aqueous cleavage of the Ga-N bond of [Ga(OH)3-NH2]⁻ (a cluster model of GaN in an alkali) by F⁻, 1 M etchant, 3 extra explicit solvent waters, competing path to the lowest found, bond from metal to incoming group forms first by ωB97M-V/SMD//B3LYP-D4 (remark: this method missed its lab check; continuum solvation is poor at so high a charge; the metal has fewer neighbors than in many solids, so may react far more easily than its film; the metal may hold too few waters; ωB97M-V's barriers on metals are below measured ones) => ΔG‡ at 25 °C (maximum rise in G from the reactants or any prior minimum) 51.0 kJ mol⁻¹
aqueous-phase H₂O₂ oxidation of the Ge-Ge bond in a Ge(GeH₃)(SiH₃)(OH)-GeH₃ cluster representing SiGe, explicit solvation by 3 extra waters, 1 molar etchant, oxidation in more than one elementary step by LC-ωPBE-D3(BJ)/SMD//B3LYP-D4 (remark: this method missed its lab check; ωB97M-V's barriers for Ge and SiGe are far above those from measured etch rates) => ΔG‡ at 25 °C (maximum rise in G from the reactants or any prior minimum) 172.0 kJ mol⁻¹, common logarithm of the transition-state theory (TST) rate per bond per second in 1 molar etchant at 25 °C -17.3
the aqueous cleavage of the Mo-O bond of MoO2(OH)-OMoO2OH (a cluster model of MoO3) by Cl⁻, 3 further explicit waters, etchant at 1 mol/L, a path on which the metal first binds the new group by ωB97M-V/C-PCM//B3LYP-D4 (remark: this method missed its lab check; the metal has fewer neighbors than in many solids, so may react far more easily than its film; the metal may hold too few waters; ωB97M-V's barriers on metals are below measured ones; forms with a further bridge, which can be much lower, were left out) => ΔG‡ at 25 °C (maximum rise in G from the reactants or any prior minimum) 32.7 kJ mol⁻¹, common logarithm of the transition-state theory (TST) rate per bond per second in 1 molar etchant at 25 °C 7.1
aqueous cleavage of the Sn-O bond of Sn(OH)3-OIn(OH)2(H2O) (a cluster model of an oxide of In, Ga, Zn or Sn, such as IGZO or ITO) by oxalic acid, 3 added explicit waters, c(etchant) = 1 mol/L, via initial addition of the new group to the metal by PBE0-D3(BJ)/SMD//B3LYP-D4 (remark: this method missed its lab check; the metal has fewer neighbors than in many solids, so may react far more easily than its film; the metal may hold too few waters; ωB97M-V's barriers on metals are below measured ones; forms with a further bridge, which can be much lower, were left out) => ΔG‡ at 25 °C (maximum rise in G from the reactants or any prior minimum) 62.6 kJ mol⁻¹, common logarithm of the transition-state theory (TST) rate per bond per second in 1 molar etchant at 25 °C 1.8
the aqueous cleavage of the Ge-O bond of Ge(OH)3-OGe(OH)3 (a cluster model of GeO2) by HBr, 3 further explicit waters, etchant at 1 mol/L, its parts already together, associative path by r2SCAN-D4/SMD//B3LYP-D4 (remark: this method missed its lab check) => ΔG‡ at 25 °C (maximum rise in G from the reactants or any prior minimum) 40.0 kJ mol⁻¹, log₁₀(k_TST/s⁻¹) per bond (25 °C, [preassociated etchant] = 1 M) 5.8
the aqueous cleavage of the Si-O bond of Si(OSiH3)2(OH)-OH (a cluster model of SiO2) by HF, 3 further explicit waters, etchant at 1 mol/L, an alternative to the lowest path found, associative path by PBE0-D3(BJ)/SMD//B3LYP-D4 (remark: this method missed its lab check) => ΔG‡ at 25 °C (maximum rise in G from the reactants or any prior minimum) 66.4 kJ mol⁻¹
the aqueous cleavage of the Si-C bond of Si(OH)2F-CH2SiH3 (a cluster model of SiC or SiCO) by HF, 3 further explicit waters, etchant at 1 mol/L, an alternative to the lowest path found, associative path by r2SCAN-D4/SMD//B3LYP-D4 (remark: this method missed its lab check) => ΔG‡ at 25 °C (maximum rise in G from the reactants or any prior minimum) 139.0 kJ mol⁻¹
aqueous cleavage of the Si-Si bond of SiH-Si under the dimer of a nine-atom cage cut from Si(100) and capped with H (a cluster model of silicon) by water, pure water, 3 explicit water molecules added, associative alternative to the lowest pathway identified by PBE0-D3(BJ)/SMD//B3LYP-D4 (remark: this method missed its lab check; the vibrations don't confirm a saddle) => ΔG‡ at 25 °C (maximum rise in G from the reactants or any prior minimum) 123.2 kJ mol⁻¹
hydrolysis of the Ge–Ge bond in the SiGe cluster model Ge(SiH₃)₂(OH)-GeH₃ in aqueous solution, associative route in pure H₂O, 3 explicit waters in addition to the reactants by ωB97M-V/SMD//B3LYP-D4 (remark: this method missed its lab check; ωB97M-V's barriers for Ge and SiGe are far above those from measured etch rates) => ΔG‡ at 25 °C (maximum rise in G from the reactants or any prior minimum) 145.2 kJ mol⁻¹, per-bond log10 TST rate (rate in s⁻¹) in water alone at T = 25 °C -12.7
aqueous cleavage of the Si-C bond of Si(OH)3-CH2SiH3 (a cluster model of SiC or SiCO) by HF with H3O⁺, 3 further explicit waters, etchant at 1 mol/L, its parts already together, dissociative path by LC-ωPBE-D3(BJ)/SMD//B3LYP-D4 (remark: this method missed its lab check) => ΔG‡ at 25 °C (maximum rise in G from the reactants or any prior minimum) 152.8 kJ mol⁻¹, log₁₀(k_TST/s⁻¹) per bond (25 °C, [preassociated etchant] = 1 M) -14.0
aqueous-phase H₂O₂ oxidation of the Si-Si bond in a Si(SiH₃)(SnH₃)(OH)-SiH₃ cluster representing SiGeSn, one-step oxidation, [etchant] = 1 M, 3 extra explicit H2O by LC-ωPBE-D3(BJ)/SMD//B3LYP-D4 (remark: this method missed its lab check; a lower path may exist) => ΔG‡ at 25 °C (maximum rise in G from the reactants or any prior minimum) 167.2 kJ mol⁻¹, common logarithm of the transition-state theory (TST) rate per bond per second in 1 molar etchant at 25 °C -16.5
the aqueous cleavage of the Si-O bond of Si(OH)3-OAl(OH)2(H2O) (a cluster model of a silicate of Al) by OH⁻, 3 further explicit waters, etchant at 1 mol/L, an alternative to the lowest path found, associative path by PBE0-D3(BJ)/SMD//B3LYP-D4 (remark: this method missed its lab check; the metal has fewer neighbors than in many solids, so may react far more easily than its film; the metal may hold too few waters; forms with a further bridge, which can be much lower, were left out) => ΔG‡ at 25 °C (maximum rise in G from the reactants or any prior minimum) 113.2 kJ mol⁻¹